DFT results

| compound | symmetry | system | functional | remark | formation energy [eV/atom] | measured |
|---|---|---|---|---|---|---|
| Ti3Ir2NiGa3 | P-62m | - | r2SCAN+rVV10 | - | -0.81 | - |
| Ca2SiO4 | C2/c | - | r2SCAN | - | -3.28 | Ca2SiO4 (phase not stated): formation enthalpy = -538.5 kcal/mol (298 K) |
| Pb4SnS3Se2 | Imm2 | - | r2SCAN | - | -0.62 | - |
| MoSeTe | Imm2 | 2D form, 1L | r2SCAN+rVV10 | - | -0.44 | - |
| Hf3Ti2C2N3 | Imm2 | - | LDA | doubtful: it includes the strain energy of another functional's geometry | -1.87 | - |
| KRbAg2O4 | Amm2 | - | r2SCAN | - | -0.80 | - |
| Zr3TiTa2Ge4 | Amm2 | - | PBEsol | - | -0.75 | - |
| Rb3NbSeSTe2 | Cm | - | optB88-vdW | - | -1.11 | - |
| Fe4PtPd | F-43m | - | r2SCAN | - | -0.10 | - |
| HgSb2 | I41/amd | - | HSE06 | doubtful: it includes the strain energy of another functional's geometry | 0.12 | - |
| Mg3PdZn | C2/m | - | r2SCAN | - | -0.33 | - |
| CaZnO2 | P3121 | - | HSE06 | - | -2.18 | - |
| Ag4TeO4S | P213 | - | HSE06 | doubtful: it includes the strain energy of another functional's geometry | -0.73 | - |
| ZrCoGa2 | Cmcm | - | GAM | doubtful: it includes the strain energy of another functional's geometry | -0.57 | - |
| IrCo2NiGa4 | R-3m | - | r2SCAN | - | -0.31 | - |
| CaMg4Pd2 | P42/mnm | - | MACE-MPA-0 (machine-learned potential) | - | -0.48 | - |